* the aqueous cleavage of the Si-N bond of Si(NH2)3-NHSiH3 (a cluster model of silicon nitride) by water (helped by H2SO4), 3 further explicit waters, etchant at 1 mol/L, its parts already together, an alternative to the lowest path found, associative path: ωB97M-V/C-PCM//B3LYP-D4 (remark: this method missed its lab check; rough, as a constrained structure stands in for a saddle; ωB97M-V's Si-N barriers are far below those from measured etch rates) Gibbs energy barrier at 25 °C (largest rise from the reactants or any minimum reached first) 49.9 kJ/mol